DFT results

According to GGA-PBEsol, Ag₂LiAsSe₄ (I4̄) has an energy of formation of -0.24 eV/atom.
According to r2SCAN meta-GGA, ScSbSe (P4/nmm) has a volume of 24.4 Å³/atom.